According to PET-OMat-S (machine-learned potential), the (10-10) surface of Ga5AlN6 (space group P31m) (9.6 Å film) has a surface formation energy of 1.69 J m⁻².
According to DFT-r2SCAN, the (0001) surface of intermetallic LuAl3 (space group P63/mmc, #194) (6.9 Å thin film) has a surface formation energy of 1.29 J m⁻².
According to DFT-PBEsol, the (11-20) surface of Pb2SSe (space group R3m) (8.4 Å film) (remark: doubtful: it includes the strain energy of another functional's geometry) has a surface formation energy of 0.36 J m⁻².
At the DFT-r2SCAN level, the (100) surface of intermetallic ScVSn2 (space group Pmn21, #31) (4.2 Å thin film) (remark: doubtful: it includes the strain energy of another functional's geometry) shows a surface formation energy of 0.81 J m⁻².
At the DFT-PBE level, the (010) surface of fergusonite YNbO4 (space group C2/c, #15) (10.9 Å thin film) (remark: doubtful: it includes the strain energy of another functional's geometry) shows a surface formation energy of 1.06 J m⁻².
At the DFT-PBEsol level, the (11-20) surface of magnesium zinc oxide (MgZnO2) (space group P3m1, #156) (4.9 Å thin film) shows a surface formation energy of 1.28 J m⁻².
At the DFT-r2SCAN level, the (100) surface of strontium palladium germanide (SrPd2Ge2) (space group I4/mmm, #139) (4.4 Å thin film) shows a surface formation energy of 0.96 J m⁻².
At the DFT-PBEsol level, the (10-11) surface of corundum-type Ti2O3 (8.3 Å thin film) shows a surface formation energy of 1.78 J m⁻².
At the r2SCAN+D4 level, the (001) surface of AgP2 (space group P21/c) (7.2 Å film) (remark: doubtful: it includes the strain energy of another functional's geometry) shows a surface formation energy of 1.23 J m⁻².
According to MACE-MPA-0 (machine-learned potential), the (100) surface of intermetallic Ru3Pt (space group Imm2, #44) (8.1 Å thin film) has a surface formation energy of 2.78 J m⁻².
At the MACE-MPA-0 (machine-learned potential) level, the (001) surface of tetragonal gamma-LiAlO2 (4.7 Å thin film) shows a surface formation energy of 1.53 J m⁻².
At the PBE+D3(BJ) level, the (100) surface of intermetallic Li3Mg2 (space group C2/m, #12) (7.2 Å thin film) (remark: doubtful: it includes the strain energy of another functional's geometry) shows a surface formation energy of 0.99 J m⁻².
According to CHGNet 0.3.0 (machine-learned potential), the (010) surface of MnP-type NiSi (space group Pnma) (5.1 Å film) has a surface formation energy of 1.41 J m⁻².
At the PBE+D4 level, the (110) surface of intermetallic Ag2Cu2Al (space group I4mm, #107) (6.3 Å thin film) (remark: doubtful: it includes the strain energy of another functional's geometry) shows a surface formation energy of 1.55 J m⁻².
At the CHGNet 0.3.0 (machine-learned potential) level, the (100) surface of tungsten titanium oxide (WTiO4) (space group I-4m2, #119) (7.9 Å thin film) shows a surface formation energy of 0.48 J m⁻².
At the DFT-PBE level, the (10-10) surface of HfSiC2 (space group P63mc) (8.8 Å film) shows a surface formation energy of 1.52 J m⁻².